DFT results

(010) cadmium hydroxyfluoride surface in Pnma, no. 62, against: Si by HSE06, as a correction to r2SCAN+rVV10 → ionisation energy by HSE06 7.68 eV, electron affinity by HSE06 3.93 eV
MgZr2N3 in I4/mmm by DFT-r2SCAN → formation energy -1.72 eV per atom
hafnium aluminum silicide HfAl2Si in I-4m2, no. 119 by DFT-r2SCAN → volume 16.0 Å³ per atom
CaSnF6 in P42/m by DFT-r2SCAN → density-of-states mass of the electrons 0.71 mₑ, density-of-states mass of the holes 6.05 mₑ, electrons' least distance to the next band, among the states near their edge 0.85 eV, electron mass in the lightest direction 0.70 mₑ, electron mass in the heaviest direction 0.78 mₑ, distance from the electrons' edge to the other spin's 0.00 eV
thallium scandium sulfide TlScS2 in R-3m, no. 166 by r2SCAN+rVV10 → density 5.69 g/cm³, energy above competing phases -27 meV/atom, cohesive energy 4.78 eV/atom
Cs5As3O10 in C2/c, no. 15 by DFT-HSE06 → theoretical least direct gap 5.32 eV
SnTi3NiMgO10 in P-1, no. 2 by DFT-HSE06 → volume 11.7 Å³ per atom
silver gold indium oxide AgAu2In3O6 in C2/m, no. 12 by r2SCAN+rVV10 → shear modulus 35 GPa, Young's modulus 96 GPa